rev-vdW-DF2 run on hydroxylated α-cristobalite SiO2(101) (single silanols, 4.9 OH/nm²), band of the bend of OH bonded to Hf and Si (the higher in wavenumber of 2 such; one mode per cell) at the reacting site after the step O-Hf(C5H5)(OH)2* + H2O → O-Hf(OH)3* + CpH (earlier: HfCp(NMe2)3 binds at O-H and loses NMe2 as HNMe2, then H2O replaces the grafted group's NMe2 with OH, releasing HNMe2 (twice)), slab model with a cell area of 1.6 nm² (remark: not checked against measurements; the product may have lower forms) finished: IR intensity per cell from the dynamic dipole normal to the surface = 220 km/mol